Calculated properties

## amorphous Al0.8Zr0.2O1.37N0.15 on 4H-SiC
r²SCAN with hybrid band edges results
remark: a learned potential made the glass; this method failed a lab check: barrier for electrons
electron injection barrier: 0.956 eV

## rhombohedral CrI$_{3}$ (0001) on tetragonal ZrSiO$_{4}$ (100)
r²SCAN+rVV10 with HSE06 band edges results
VBO (CrI$_{3}$ − ZrSiO$_{4}$): 3.08 eV
CBO (CrI$_{3}$ − ZrSiO$_{4}$): -1.93 eV

## hexagonal MoP (10-10) grown on cubic Ag$_{2}$O (110)
r²SCAN+rVV10 results
remark: this method failed a lab check: work of separation
ideal work of separation (W$_{sep}$): 1.82 J m⁻²

## cubic Cu$_{3}$Au (100) grown on cubic Nb$_{3}$Pt (100)
r²SCAN+rVV10 results
ideal work of separation (W$_{sep}$): 4.22 J m⁻²
shortest distance across the interface: 2.52 Å
Φ(Cu$_{3}$Au) − Φ(Nb$_{3}$Pt): 0.212 eV

## trigonal La$_{2}$O$_{2}$S (01-11) grown on cubic Ge (100), fit 2
r²SCAN+rVV10 results
ideal work of separation (W$_{sep}$): 0.853 J m⁻²
shortest distance across the interface: 2.05 Å
interface dipole potential step ΔV: -1.97 eV

## cubic Ag (100) grown on cubic Ag$_{3}$PO$_{4}$ (110)
r²SCAN+rVV10 results
remark: this method failed a lab check: work of separation
ideal work of separation (W$_{sep}$): 1.46 J m⁻²

## orthorhombic NiB (110) contact to cubic BaO (100)
r²SCAN+rVV10 with HSE06 band edges results
remark: this method failed a lab check: a barrier's change between two metals on one substrate
n-type barrier height: 1.10 eV
p-type barrier height: 2.13 eV

## monolayer α-In2Se3 (octahedral In down) on NbS2
r²SCAN+rVV10 with HSE06 band edges results
remark: this method failed a lab check: a barrier's change between two contacts, against spectra
n-type barrier height: 0.742 eV
p-type barrier height: 0.796 eV

## rhombohedral YOF (0001) grown on rhombohedral Sr$_{2}$NBr (0001)
r²SCAN+rVV10 results
ideal work of separation (W$_{sep}$): 0.248 J m⁻²
shortest distance across the interface: 3.16 Å
interface dipole potential step ΔV: 0.163 eV

## orthorhombic FeP$_{2}$ (001) on orthorhombic Ta$_{3}$N$_{5}$ (001), fit 3
r²SCAN+rVV10 with HSE06 band edges results
VBO (FeP$_{2}$ − Ta$_{3}$N$_{5}$): 0.799 eV
CBO (FeP$_{2}$ − Ta$_{3}$N$_{5}$): 0.179 eV

## cubic YH$_{2}$ (110) grown on orthorhombic Ni$_{2}$Ge (100), fit 3
r²SCAN+rVV10 results
ideal work of separation (W$_{sep}$): 2.42 J m⁻²
shortest distance across the interface: 1.57 Å
Φ(YH$_{2}$) − Φ(Ni$_{2}$Ge): -3.00 eV

## Cmcm CaAg(111) on Pnma Co2Si(001)
r²SCAN+rVV10 results
ideal work of separation (W$_{sep}$): 2.62 J m⁻²
shortest distance across the interface: 2.60 Å
Φ(CaAg) − Φ(Co$_{2}$Si): -1.56 eV